Relaxed structures from a DFT study of the aqueous oxidation of the Si-Si bond of SiH2(OH)-SiF3 (a cluster model of silicon) by HO2⁻; 3 further explicit waters, multistep oxidation

They can include metastable forms and fragments. Learned potentials proposed many of the starting structures.

An intermediate (3 F, 10 H, 6 O and 2 Si atoms, charge -1, singlet), relaxed in B3LYP-D4 in a continuum of water:
21
pbc="F F F"
O -1.622 0.096 -0.611
Si -1.758 0.088 1.056
Si 0.187 -0.372 2.28
F 1.279 0.828 2.584
F 1.105 -0.777 0.823
F -0.696 0.053 3.695
O 2.462 0.682 -0.943
O 1.74 0.473 -2.172
O 0.565 -1.854 2.955
O -0.33 2.137 -1.905
O -0.056 -1.666 -1.935
H -0.876 1.489 -1.396
H -2.822 -0.881 1.458
H -2.277 1.443 1.385
H 0.664 -1.01 -2.082
H -1.101 -0.624 -1.057
H 1.953 0.142 -0.288
H -0.15 2.861 -1.286
H 1.018 1.168 -2.124
H 1.113 -2.412 2.383
H -0.398 -1.866 -2.82

An intermediate (3 F, 10 H, 6 O and 2 Si atoms, charge -1, singlet), relaxed in B3LYP-D4 in a continuum of water:
21
pbc="F F F"
O -0.79 1.601 0.411
Si -1.992 1.005 -0.568
Si -1.146 -0.707 -1.925
F -2.627 -0.977 -2.677
F -1.012 -2.268 -1.458
F -0.382 -0.394 -3.329
O 1.15 0.782 -1.001
O 0.631 -0.58 -1.099
O 3.179 0.398 0.684
O -0.447 0.212 2.753
O 1.164 -1.44 1.264
H 2.009 -0.935 1.271
H -2.582 2.069 -1.426
H -3.081 0.468 0.29
H 0.755 -0.982 -0.16
H 3.951 0.076 0.195
H 2.485 0.594 -0.013
H -0.635 0.778 1.964
H -1.306 -0.155 3.01
H 0.106 1.39 -0.062
H 0.572 -0.934 1.875
